- MgCdS2 (P3m1), +3% uniaxial strain along [0001]: PBEsol energy relative to the unstrained cell 4.064 meV/atom, uniaxial stress, positive in tension 1.999 GPa
- BeTe (F-43m), -0.8% biaxial strain in the (001) plane: LAK energy relative to the unstrained cell 1.057 meV/atom, mean in-plane stress, positive in tension -0.914 GPa